DFT results

Y₃Mg in P6₃/mmc, neutral V_Y, Y-rich
functional: DFT (r2SCAN)
formation enthalpy: 1.5 eV

HgF2 in Fm-3m, neutral F vacancy, F-rich
functional: r2SCAN+rVV10
formation enthalpy: 2.0 eV

Mg2MnGa3 in Cmcm, neutral Mn vacancy, Mn-rich
functional: DFT (r2SCAN)
formation enthalpy: 1.3 eV

Y2AgTe in Cmcm, neutral Ag vacancy, Ag-rich
functional: r2SCAN+rVV10
formation enthalpy: 1.5 eV

TiSn₂O₆ in P4₂/mnm, neutral V_O, O-rich
functional: hybrid DFT (HSE06)
formation enthalpy: 4.1 eV

Zn5Se4S in I-4, neutral Zn vacancy, Zn-rich
functional: DFT (r2SCAN)
formation enthalpy: 3.8 eV

Sb(BF₄)F₄ in Cmcm, neutral V_B, B-rich
functional: r2SCAN+rVV10
formation enthalpy: 12.4 eV

Sc₄AgZn₃ in R-3m, neutral V_Sc, Sc-rich
functional: DFT (r2SCAN)
formation enthalpy: 2.3 eV

Ti₂Nb₂SiC₃ in P6₃/mmc, neutral V_Si, Si-rich
functional: DFT (r2SCAN)
formation enthalpy: 1.1 eV

Na2Pb3S4 in C2/m, neutral S vacancy, S-rich
functional: HSE06+D3
formation enthalpy: 2.4 eV

Cu2InAlTe4 in I-4, neutral Te vacancy, Te-rich
functional: r2SCAN+rVV10
formation enthalpy: 2.6 eV

GeMo₄S₈ in F-43m, neutral V_Mo, Mo-rich
functional: r2SCAN+rVV10
formation enthalpy: 2.4 eV

La3CrTi3O12 in Pm, neutral O vacancy, O-rich
functional: r2SCAN+U
formation enthalpy: 5.4 eV

La₃IrSn in Pnma, neutral V_La, La-rich
functional: DFT (r2SCAN)
formation enthalpy: 2.2 eV

CaCdO₂ in R-3m, neutral V_O, O-rich
functional: DFT (r2SCAN)
formation enthalpy: 4.8 eV

Bi₂Si₃O₉ in P6₃/m, neutral V_O, O-rich
functional: DFT (r2SCAN)
formation enthalpy: 4.8 eV

CaFe₂Si₄O₁₂ in C2, neutral V_O, O-rich
functional: r2SCAN+U
formation enthalpy: 4.2 eV

Cu₂MgIn₂S₅ in Cm, neutral V_S, S-rich
functional: DFT (r2SCAN)
formation enthalpy: 2.1 eV

K₃GaSe₃ in P2₁/c, neutral V_Ga, Ga-rich
functional: DFT (r2SCAN)
formation enthalpy: 3.8 eV

Ca₃Au₂Bi₂ in Cmmm, neutral V_Bi, Bi-rich
functional: r2SCAN+rVV10
formation enthalpy: 1.5 eV

YCr(BO₃)₂ in R-3, neutral V_Cr, Cr-rich
functional: DFT (r2SCAN)
formation enthalpy: 9.4 eV

NaZnAs in P4/nmm, neutral V_Zn, Zn-rich
functional: DFT (r2SCAN)
formation enthalpy: 1.2 eV

Ho₃AlC₃ in Pmma, neutral V_Al, Al-rich
functional: r2SCAN+rVV10
formation enthalpy: 2.8 eV

SmCuO₂ in R-3m, neutral V_O, O-rich
functional: DFT (r2SCAN)
formation enthalpy: 5.5 eV